| formula | symmetry | system | theory | calculated band-gap energy [eV] |
|---|---|---|---|---|
| AgIn8Bi2 | C2/m | -3.6% biaxial strain in the (100) plane, other dimensions held | r2SCAN | 0.00 |